DFT results

Within r²SCAN, carbon-site vanadium in 3C-SiC (F-43m) (charge +3, V relaxed off the site, like an interstitial beside a vacancy) is found to have a V displacement from the ideal lattice site of 1.56 Å.